Task: estimate the DFT (PBEsol) result for zircon LuVO$_4$ (+0.8% biaxial strain in the (001) plane).
Answer: strain energy 1.319 meV per atom and direction-averaged in-plane stress σ$_{ip}$ (positive for tension) 2.063 GPa

Task: estimate the vdW-DF3-opt1 result for NaBiHf2O6 (Imm2) (-2% uniaxial strain along [001]).
Answer: strain energy 3.232 meV per atom and uniaxial normal stress (compression negative) -3.820 GPa

Q: What does r2SCAN+D3(BJ) give for 2H-WS2 (P63/mmc) (-4.5% uniaxial strain along [1-100], other dimensions held)?
A: The strain energy is 32.67 meV per atom and the uniaxial normal stress (compression negative) is -13.44 GPa.

Task: estimate the DFT (PBEsol) result for ZnS (P3m1) (+0.8% biaxial strain in the (0001) plane).
Answer: strain energy 1.203 meV per atom and direction-averaged in-plane stress σ$_{ip}$ (positive for tension) 1.242 GPa

Q: What does DFT (PBEsol) give for rhombohedral Mg₅SSeTe₃ (R3m) (+0.8% uniaxial deformation along [0001])?
A: The strain energy is 0.308 meV per atom and the uniaxial normal stress (compression negative) is 0.421 GPa.

Task: estimate the DFT (PBEsol) result for KAsF$_6$ (R$\bar{3}$, no. 148) (-3% uniaxial strain along [0001]).
Answer: strain energy 1.480 meV per atom and uniaxial normal stress (compression negative) -1.145 GPa

Task: estimate the rVV10 result for ZrS$_2$ (P6$_3$mc, no. 186) (+3% uniaxial strain along [11-20]).
Answer: strain energy 7.466 meV per atom and uniaxial normal stress (compression negative) 3.352 GPa

Q: What does DFT-LDA give for Ge5SSeTe3 (Cm) (+1% biaxial strain in the (001) plane)?
A: The strain energy is 1.178 meV per atom and the direction-averaged in-plane stress σ$_{ip}$ (positive for tension) is 0.781 GPa.

Task: estimate the PET-MAD-S 1.6 (machine-learned potential) result for Zr3N2 (R-3m) (+2.4% uniaxial strain along [1-100], other dimensions held).
Answer: strain energy 7.381 meV per atom and uniaxial normal stress (compression negative) 6.540 GPa

Task: estimate the PET-OMAD-S (machine-learned potential) result for Ga3AlSb4 (Amm2) (-1.2% uniaxial strain along [001]).
Answer: strain energy 0.598 meV per atom and uniaxial normal stress (compression negative) -0.559 GPa

Task: estimate the GFN1-xTB (tight binding) result for GeSi9C2 (Pmm2) (+2.4% uniaxial strain along [100], other dimensions held).
Answer: strain energy 6.357 meV per atom and uniaxial normal stress (compression negative) 4.639 GPa

Task: estimate the GFN1-xTB (tight binding) result for SnSi$_3$ (Cmcm, no. 63) (-2.25% biaxial strain in the (100) plane, other dimensions held).
Answer: strain energy 12.31 meV per atom and direction-averaged in-plane stress σ$_{ip}$ (positive for tension) -3.774 GPa